Simulation summary

| compound | case | method | remark | result |
|---|---|---|---|---|
| glassy La2Si2O7 | reaction Si-O + HCl → Si-Cl + H-O of one molecule with one Si-O bond, local environment of one typical 1.69 Å bond: 4 O around the attacked Si, 2 Si and 1 La around the leaving O, whose remaining bonds make 90° and 135° with that bond | transition-state theory on r2SCAN+rVV10 | not checked against measurements; a learned potential made the glass; other bonds change too; may be several orders of magnitude too high; the search is unsure in glasses with a metal; the highest of 3 saddles; leaves out any barrier to the bond's final parting; includes a lasting rearrangement of the glass; no tunnelling or back reaction | base-10 logarithm of the per-bond reaction rate in s⁻¹ under equilibrium with the gas phase (p = 1 bar, T = 25 °C) -50.5 |
| glassy SnO2 | reaction Sn-O + H2O → Sn-OH + H-O of one molecule with one Sn-O bond, one typical bond, r = 2.04 Å, θ(Sn–O–Sn) = 109°/133° to it, nearest neighbors of attacked Sn: 7 O, of leaving O: 3 Sn | transition-state theory on r2SCAN+rVV10 | not checked against measurements; a learned potential made the glass; other bonds change too; the search is unsure in glasses with a metal; rough, as the saddle's unstable mode wasn't resolved; no tunnelling or back reaction | base-10 logarithm of the per-bond reaction rate in s⁻¹ under equilibrium with the gas phase (p = 1 bar, T = 400 °C) -13.4; base-10 logarithm of the per-bond reaction rate in s⁻¹ under equilibrium with the gas phase (p = 1 bar, T = 900 °C) -6.0 |